{"compound": "Ge2SSe3", "space_group": "P-1", "method": "r2SCAN+D3(BJ)", "formation energy per atom [eV/atom]": -0.20}
{"compound": "Ta6CrMo5", "space_group": "Immm", "method": "r2SCAN meta-GGA", "formation energy per atom [eV/atom]": -0.13}
{"compound": "Y₃Cu₂Au", "space_group": "P4/mmm", "method": "DFT (PBEsol)", "formation energy per atom [eV/atom]": -0.44}
{"compound": "CaSbSe₃", "space_group": "R3̄", "method": "r2SCAN+D3(BJ)", "formation energy per atom [eV/atom]": -0.92}
{"compound": "CsSrSb", "space_group": "P6₃/mmc", "method": "PBEsol+D3", "formation energy per atom [eV/atom]": -0.78}
{"compound": "TiReAs₂", "space_group": "Pmc2₁", "method": "r2SCAN meta-GGA", "formation energy per atom [eV/atom]": -0.50}
{"compound": "C₃Si₇", "space_group": "Cm", "method": "PET-OMat-S (machine-learned potential)", "formation energy per atom [eV/atom]": 0.13}
{"compound": "ScGe₂GaTe₅", "space_group": "P3m1", "method": "DFT-LDA", "remark": "doubtful: it includes the strain energy of another functional's geometry", "formation energy per atom [eV/atom]": -0.40}
{"compound": "C₁₃H₆Se₁₂", "space_group": "P1̄", "method": "vdW-DF-cx", "remark": "doubtful: it includes the strain energy of another functional's geometry", "formation energy per atom [eV/atom]": 0.44}
{"compound": "FeB-type zirconium monogermanide", "method": "DFT (PBEsol)", "formation energy per atom [eV/atom]": -0.91}
{"compound": "GaBSi₄Sb₂", "space_group": "I4̄", "method": "DFT (PBEsol)", "formation energy per atom [eV/atom]": 0.15}
{"compound": "K2Te5", "space_group": "C2/m", "method": "r2SCAN meta-GGA", "formation energy per atom [eV/atom]": -0.63}